Simulation summary

Within rev-vdW-DF2, the (0 0 1) rock-salt LaSb surface (No. 225) (slab thickness = 13.1 Å) (remark: doubtful) is found to have a density of states within about 0.2 eV of the Fermi level of 0.119 states/eV per atom.

Within PBE, the (0 0 1) delta′-Ti₂N surface (slab thickness = 8.8 Å) is found to have a density of states within about 0.2 eV of the Fermi level of 0.549 states/eV per atom.

Ag₂CuAl (No. 119) was studied in PBE, where its density of states within about 0.2 eV of the Fermi level equals 0.310 states/eV per atom and its mean Fermi velocity equals 10.17 10⁵ m/s.

An isolated sheet of 2H-TaS₂ (3 monolayers) was studied in LDA, where its density of states within about 0.2 eV of the Fermi level equals 0.737 states/eV per atom.

Within PBEsol, a (010)-oriented slab of HfZrSi₂ (~11 Å thick, indexed on the ordered crystal's axes, outermost Zr replaced by Ta) is found to have a density of states within about 0.2 eV of the Fermi level of 0.662 states/eV per atom.

the (1 0 0) CaPd₂Si₂ surface (No. 139) (slab thickness = 6.2 Å) was studied in PBEsol (remark: doubtful), where its density of states within about 0.2 eV of the Fermi level equals 0.586 states/eV per atom.

Within r²SCAN+rVV10, the (11-20) Ca₂N surface (No. 166) (slab thickness = 3.6 Å) is found to have a density of states within about 0.2 eV of the Fermi level of 0.399 states/eV per atom.

Within PBE, In2CO (R3m) is found to have a density of states within about 0.2 eV of the Fermi level of 0.211 states/eV per atom.

the (1 0 0) WGeSi surface (No. 107) (slab thickness = 8.1 Å) was studied in LDA, where its density of states within about 0.2 eV of the Fermi level equals 0.542 states/eV per atom.

Within PBEsol, the (1 0 0) RuAuGe₂ surface (No. 31) (slab thickness = 5.5 Å) is found to have a density of states within about 0.2 eV of the Fermi level of 0.552 states/eV per atom.

Within revPBE, a (10-11)-oriented slab of Mg₃Cd (thickness ≈ 7 Å, Hg substituted for the outermost Cd) (remark: doubtful: the k-mesh, or the interpolation on it, may be too coarse) is found to have a density of states within about 0.2 eV of the Fermi level of 0.354 states/eV per atom.

the (11-20) NbMoN₂ surface (No. 187) (slab thickness = 7.3 Å) was studied in PBE, where its density of states within about 0.2 eV of the Fermi level equals 0.407 states/eV per atom.

Fe₂PtNi (No. 47) was studied in PBEsol, where its density of states within about 0.2 eV of the Fermi level equals 0.633 states/eV per atom, its mean Fermi velocity equals 4.072 10⁵ m/s, its spin polarisation near the Fermi level equals -40.43 % and its largest spin moment on one atom equals 2.670 μB.

the (1 0 1) KFe₂As₂ surface (No. 139) (slab thickness = 7.1 Å) was studied in AM05, where its density of states within about 0.2 eV of the Fermi level equals 0.834 states/eV per atom, its spin polarisation near the Fermi level equals -58.93 % and its largest spin moment on one atom equals 2.281 μB.

Within PBEsol, the (1 0 0) WMoN₂ surface (No. 44) (slab thickness = 8.5 Å) is found to have a density of states within about 0.2 eV of the Fermi level of 0.563 states/eV per atom.

Within PBE, a (110)-oriented slab of TiNiGe₂ (~10 Å thick, indexed on the ordered crystal's axes, outermost Ni replaced by Co) is found to have a density of states within about 0.2 eV of the Fermi level of 0.750 states/eV per atom.